First-principles data

Within r2SCAN meta-GGA, Hf2GeSi [Amm2] is found to have a ⟨V_Bader⟩(Hf) of 14.9 Å³, a ⟨V_Bader⟩(Ge) of 20.4 Å³ and a ⟨V_Bader⟩(Si) of 19.6 Å³.

monoclinic SnAlSr₂ [P2₁/m] was studied in r2SCAN meta-GGA, where its ⟨V_Bader⟩(Sr) equals 23.3 Å³, its ⟨V_Bader⟩(Al) equals 38.3 Å³ and its ⟨V_Bader⟩(Sn) equals 51.8 Å³.

Within r2SCAN meta-GGA, orthorhombic ZnAg₁₄Si [Amm2] is found to have a ⟨V_Bader⟩(Ag) of 17.2 Å³, a ⟨V_Bader⟩(Zn) of 13.7 Å³ and a ⟨V_Bader⟩(Si) of 17.2 Å³.

Within r2SCAN+rVV10, tetragonal AlCs₉O₄ [I4/mcm] is found to have a ⟨V_Bader⟩(Cs) of 73.0 Å³, a ⟨V_Bader⟩(Al) of 3.7 Å³ and a ⟨V_Bader⟩(O) of 18.6 Å³.

Within r2SCAN meta-GGA, orthorhombic HfTb₂S₅ [Pnma] is found to have a ⟨V_Bader⟩(Tb) of 15.7 Å³, a ⟨V_Bader⟩(Hf) of 12.1 Å³ and a ⟨V_Bader⟩(S) of 23.8 Å³.

Within r2SCAN meta-GGA, triclinic NbLi₈O₆ [P1̄] is found to have a ⟨V_Bader⟩(Li) of 2.9 Å³, a ⟨V_Bader⟩(Nb) of 10.5 Å³ and a ⟨V_Bader⟩(O) of 16.0 Å³.

orthorhombic ZnCo₃Y₃ [Cmcm] was studied in r2SCAN meta-GGA, where its ⟨V_Bader⟩(Y) equals 17.0 Å³, its ⟨V_Bader⟩(Co) equals 21.2 Å³ and its ⟨V_Bader⟩(Zn) equals 19.4 Å³.

Within r2SCAN meta-GGA, Ti3PtAl2C [Fd-3m] is found to have a ⟨V_Bader⟩(Ti) of 10.5 Å³, a ⟨V_Bader⟩(Pt) of 32.2 Å³, a ⟨V_Bader⟩(Al) of 9.9 Å³ and a ⟨V_Bader⟩(C) of 14.4 Å³.

Within r2SCAN meta-GGA, monoclinic Ta₆O₁₃ [C2/m] is found to have a ⟨V_Bader⟩(Ta) of 10.1 Å³ and a ⟨V_Bader⟩(O) of 14.4 Å³.

delta-Er2S3 [P21/m] was studied in r2SCAN meta-GGA, where its ⟨V_Bader⟩(Er) equals 14.9 Å³ and its ⟨V_Bader⟩(S) equals 28.5 Å³.

SrLaY2Se4 [P2/m] was studied in r2SCAN+rVV10, where its ⟨V_Bader⟩(Sr) equals 18.6 Å³, its ⟨V_Bader⟩(La) equals 23.9 Å³, its ⟨V_Bader⟩(Y) equals 16.3 Å³ and its ⟨V_Bader⟩(Se) equals 33.4 Å³.

monoclinic AuSe₂ [P2₁/m] was studied in r2SCAN meta-GGA, where its ⟨V_Bader⟩(Au) equals 23.4 Å³ and its ⟨V_Bader⟩(Se) equals 24.3 Å³.

orthorhombic scandium tungstate was studied in r2SCAN meta-GGA, where its ⟨V_Bader⟩(Sc) equals 8.4 Å³, its ⟨V_Bader⟩(W) equals 12.1 Å³ and its ⟨V_Bader⟩(O) equals 18.8 Å³.

hexagonal In₃PdMg₃Ge₂ [P6̄2m] was studied in r2SCAN meta-GGA, where its ⟨V_Bader⟩(Mg) equals 7.2 Å³, its ⟨V_Bader⟩(Pd) equals 26.5 Å³, its ⟨V_Bader⟩(In) equals 23.5 Å³ and its ⟨V_Bader⟩(Ge) equals 33.1 Å³.

monoclinic SnAgRbBr₄ [P2₁/m] was studied in r2SCAN+rVV10, where its ⟨V_Bader⟩(Rb) equals 28.8 Å³, its ⟨V_Bader⟩(Ag) equals 22.0 Å³, its ⟨V_Bader⟩(Sn) equals 25.4 Å³ and its ⟨V_Bader⟩(Br) equals 37.2 Å³.

Within r2SCAN meta-GGA, orthorhombic PtIrRhZr [Pmmm] is found to have a ⟨V_Bader⟩(Zr) of 11.3 Å³, a ⟨V_Bader⟩(Rh) of 15.4 Å³, a ⟨V_Bader⟩(Ir) of 17.8 Å³ and a ⟨V_Bader⟩(Pt) of 17.8 Å³.

Within r2SCAN meta-GGA, orthorhombic Ga₆Y₅ [Cmmm] is found to have a ⟨V_Bader⟩(Y) of 17.9 Å³ and a ⟨V_Bader⟩(Ga) of 27.5 Å³.

Within r2SCAN meta-GGA, orthorhombic In₆Ir₅ [Immm] is found to have a ⟨V_Bader⟩(Ir) of 20.8 Å³ and a ⟨V_Bader⟩(In) of 15.4 Å³.

monoclinic SnAu₂RhBa₈ [P2/m] was studied in r2SCAN meta-GGA, where its ⟨V_Bader⟩(Ba) equals 44.3 Å³, its ⟨V_Bader⟩(Rh) equals 46.4 Å³, its ⟨V_Bader⟩(Au) equals 57.5 Å³ and its ⟨V_Bader⟩(Sn) equals 75.3 Å³.

Within r2SCAN meta-GGA, tetragonal Ni₂TbSb₂ [P4/nmm] is found to have a ⟨V_Bader⟩(Tb) of 18.1 Å³, a ⟨V_Bader⟩(Ni) of 15.1 Å³ and a ⟨V_Bader⟩(Sb) of 23.7 Å³.

hexagonal PtCo₄V [P6/mmm] was studied in r2SCAN meta-GGA, where its ⟨V_Bader⟩(V) equals 9.4 Å³, its ⟨V_Bader⟩(Co) equals 11.2 Å³ and its ⟨V_Bader⟩(Pt) equals 18.0 Å³.

Within r2SCAN meta-GGA, orthorhombic sodium barium orthovanadate [Cmcm] is found to have a ⟨V_Bader⟩(Na) of 10.1 Å³, a ⟨V_Bader⟩(Ba) of 24.8 Å³, a ⟨V_Bader⟩(V) of 7.8 Å³ and a ⟨V_Bader⟩(O) of 19.2 Å³.

monoclinic MoOAsF₉ [P2₁/c] was studied in r2SCAN+rVV10, where its ⟨V_Bader⟩(Mo) equals 8.9 Å³, its ⟨V_Bader⟩(As) equals 5.1 Å³, its ⟨V_Bader⟩(O) equals 17.0 Å³ and its ⟨V_Bader⟩(F) equals 14.2 Å³.

orthorhombic SnRu₄Hf₃ [Pmmm] was studied in r2SCAN meta-GGA, where its ⟨V_Bader⟩(Hf) equals 12.6 Å³, its ⟨V_Bader⟩(Ru) equals 19.9 Å³ and its ⟨V_Bader⟩(Sn) equals 16.5 Å³.

Within r2SCAN meta-GGA, MgGaAl [F-43m] is found to have a ⟨V_Bader⟩(Mg) of 6.7 Å³, a ⟨V_Bader⟩(Ga) of 36.5 Å³ and a ⟨V_Bader⟩(Al) of 16.2 Å³.

Within r2SCAN meta-GGA, monoclinic Fe₂PuSi₂ [C2/m] is found to have a ⟨V_Bader⟩(Pu) of 19.6 Å³, a ⟨V_Bader⟩(Fe) of 13.0 Å³ and a ⟨V_Bader⟩(Si) of 16.6 Å³.

Within r2SCAN meta-GGA, hexagonal MnMg₃H₇ [P6₃/mmc] is found to have a ⟨V_Bader⟩(Mg) of 5.8 Å³, a ⟨V_Bader⟩(Mn) of 12.1 Å³ and a ⟨V_Bader⟩(H) of 9.4 Å³.

hexagonal ZnZrSi [P6̄m2] was studied in r2SCAN meta-GGA, where its ⟨V_Bader⟩(Zr) equals 14.9 Å³, its ⟨V_Bader⟩(Zn) equals 15.8 Å³ and its ⟨V_Bader⟩(Si) equals 19.1 Å³.

Within r2SCAN meta-GGA, tetragonal PdBi₂O₄ [I4cm] is found to have a ⟨V_Bader⟩(Bi) of 24.5 Å³, a ⟨V_Bader⟩(Pd) of 14.2 Å³ and a ⟨V_Bader⟩(O) of 13.1 Å³.

Within r2SCAN+rVV10, C10H6OS2 [P212121] is found to have a ⟨V_Bader⟩(C) of 11.2 Å³, a ⟨V_Bader⟩(H) of 6.5 Å³, a ⟨V_Bader⟩(O) of 13.6 Å³ and a ⟨V_Bader⟩(S) of 26.2 Å³.

rhombohedral Al₂Fe₇La₃ [R3̄m] was studied in r2SCAN meta-GGA, where its ⟨V_Bader⟩(La) equals 21.5 Å³, its ⟨V_Bader⟩(Fe) equals 17.3 Å³ and its ⟨V_Bader⟩(Al) equals 12.6 Å³.

Within r2SCAN meta-GGA, InTaO4 [Pnc2] is found to have a ⟨V_Bader⟩(In) of 11.6 Å³, a ⟨V_Bader⟩(Ta) of 9.2 Å³ and a ⟨V_Bader⟩(O) of 13.0 Å³.